{"compound": "monoclinic Ag₂Zn₃", "space_group": "C2/m, no. 12", "method": "DFT (r2SCAN)", "states at the Fermi level per eV per atom of its element (Ag 4d)": 0.029, "states at the Fermi level per eV per atom of its element (Zn 3d)": 0.004}
{"compound": "monoclinic Au₂CuAl", "space_group": "C2/m, no. 12", "method": "DFT (r2SCAN)", "mean Bader charge (Au) [e]": -1.04, "mean Bader charge (Cu) [e]": 0.19, "mean Bader charge (Al) [e]": 1.88}
{"compound": "SrScOsO6", "space_group": "P312", "method": "DFT (r2SCAN)", "electrons per atom (filled shells, Sc 3d)": 1.2, "band centre from the valence band top (filled shells, Sc 3d) [eV]": -3.97, "electrons per atom (filled shells, Os 5d)": 4.8, "band centre from the valence band top (filled shells, Os 5d) [eV]": -6.44, "electrons per atom (filled shells, O 2p)": 4.9, "band centre from the valence band top (filled shells, O 2p) [eV]": -3.57}
{"compound": "LiMn(HPO4)2", "space_group": "P21212", "method": "r2SCAN+U shifted to the HSE06 gap", "onset of direct absorption at 1 per μm [eV]": 3.20, "calculated onset above band gap [eV]": 0.28, "onset of direct absorption at 10 per μm [eV]": 3.26, "direct absorption at 589 nm [per μm]": 0.00, "efficiency of an ideal solar cell 0.5 μm thick by direct absorption [%]": 2.5}
{"compound": "rhombohedral SrPdGaAl", "space_group": "R3m, no. 160", "method": "DFT (r2SCAN)", "reflectance (450 nm) [%]": 32, "reflectance (550 nm) [%]": 48, "reflectance (633 nm) [%]": 56, "reflectance (650 nm) [%]": 57}
{"compound": "K-jarosite (KFe₃(SO₄)₂(OH)₆)", "method": "r2SCAN+U", "mean electron mass [electron masses]": 4.80}
{"compound": "trigonal BaNiTeO₆", "space_group": "P312, no. 149", "method": "r2SCAN+U", "hole mass (in the ab plane) [m_e]": 7.9, "hole mass (along c) [m_e]": 5.8}
{"compound": "orthorhombic Co₅Ir", "space_group": "Amm2, no. 38", "method": "DFT (r2SCAN)", "plasma frequency [eV]": 5.18, "rms Fermi velocity [×10⁵ m/s]": 3.83, "resistivity times mean free path [×10⁻¹⁶ Ω m²]": 8.40, "lowest plasma frequency [eV]": 4.66, "highest plasma frequency [eV]": 5.86, "resistivity times mean free path along best axis [×10⁻¹⁶ Ω m²]": 6.75}
{"compound": "tetragonal Pd₅AgTe", "space_group": "P4/mmm, no. 123", "method": "DFT (r2SCAN)", "energy of formation [eV per atom]": -0.2}
{"compound": "Fe4CoB2P", "space_group": "I4/mcm", "method": "DFT (r2SCAN)", "field gradient Vzz (B) [×10²¹ V/m²]": 0.20, "field gradient's asymmetry (B)": 0.41, "quadrupole coupling size (B) [MHz]": 0.193, "highest NQR line (B) [MHz]": 0.099, "field gradient Vzz (P) [×10²¹ V/m²]": 2.91, "field gradient's asymmetry (P)": 0.00}
{"compound": "orthorhombic NaAgMnBr₄", "space_group": "Imma, no. 74", "method": "r2SCAN+U+rVV10 shifted to the HSE06 gap", "refractive index at 589 nm (along a)": 1.93, "refractive index at 589 nm (along b)": 1.91, "refractive index at 589 nm (along c)": 1.92}
{"compound": "ScC", "space_group": "Pnma", "method": "DFT (r2SCAN)", "mean interband ε2 from 800 to 2500 nm": 13}
{"compound": "rhombohedral CsK₂CoH₆", "space_group": "R3̄, no. 148", "method": "DFT (r2SCAN)", "field gradient Vzz (Cs) [×10²¹ V/m²]": 3.72, "field gradient's asymmetry (Cs)": 0.00, "quadrupole coupling size (Cs) [MHz]": 0.309, "highest NQR line (Cs) [MHz]": 0.066, "field gradient Vzz (K) [×10²¹ V/m²]": -0.52, "field gradient's asymmetry (K)": 0.00}
{"compound": "monoclinic HfZrSi₂", "space_group": "P2₁/m, no. 11", "method": "DFT (r2SCAN)", "energy of formation [eV per atom]": -0.9}
{"compound": "Ba3ZnTiWO9", "space_group": "P63mc", "method": "DFT (r2SCAN)", "energy above hull [meV/atom]": 9, "cohesive energy [eV/atom]": 5.98, "density [g/cm³]": 6.83, "formation energy with spin-orbit coupling [eV/atom]": -2.927}
{"compound": "Zr4Au3", "space_group": "I4/mmm", "method": "DFT (r2SCAN)", "mean Bader basin volume (Zr) [Å³]": 17.4, "mean Bader basin volume (Au) [Å³]": 23.7}
{"compound": "orthorhombic La₂Pd₃Al₅", "space_group": "Ibam, no. 72", "method": "DFT (r2SCAN)", "states at the Fermi level [per eV per atom]": 0.50}
{"compound": "hexagonal Ca₃AsP₂", "space_group": "P6̄2m, no. 189", "method": "r2SCAN+rVV10", "gap slope with pressure [meV/GPa]": -5.4, "calculated gap slope with log volume [eV]": 0.30, "calculated least direct gap slope with log volume [eV]": 0.62, "hydrostatic bulk modulus [GPa]": 55.5}
{"compound": "Ba2TaVO6", "space_group": "I4/mmm", "method": "r2SCAN+U shifted to the HSE06 gap", "refractive index at 589 nm (across c)": 2.23, "refractive index at 589 nm (along c)": 2.20}
{"compound": "tetragonal TiRuGa", "space_group": "I4mm, no. 107", "method": "DFT (r2SCAN)", "mean interband ε2 from 800 to 2500 nm": 22}
{"compound": "cubic TiIrAl₃", "space_group": "Pm3̄m, no. 221", "method": "DFT (r2SCAN)", "states at the Fermi level per eV per atom of its element (Ti 3d)": 1.45, "states at the Fermi level per eV per atom of its element (Ir 5d)": 0.34, "states at the Fermi level per eV per atom of its element (Al 3p)": 0.18}
{"compound": "orthorhombic BaLuCuSe₃", "space_group": "Cmcm, no. 63", "method": "hybrid DFT (HSE06)", "calculated least direct gap [eV]": 2.07, "calculated band gap with spin-orbit coupling [eV]": 1.68}
{"compound": "monoclinic LaSb₂P", "space_group": "Pm, no. 6", "method": "r2SCAN+rVV10", "electrons per atom (filled shells, La 5d)": 2.0, "electrons per atom (filled shells, La 4f)": 0.2, "band centre from the Fermi level (filled shells, La 4f) [eV]": -1.59, "electrons per atom (filled shells, Sb 5s)": 1.6, "band centre from the Fermi level (filled shells, Sb 5s) [eV]": -9.45, "electrons per atom (filled shells, Sb 5p)": 3.2}
{"compound": "cubic MgZrIrIn", "space_group": "F4̄3m, no. 216", "method": "DFT (r2SCAN)", "energy above hull [meV/atom]": 28, "cohesive energy [eV/atom]": 4.81, "density [g/cm³]": 9.78, "formation energy with spin-orbit coupling [eV/atom]": -0.575}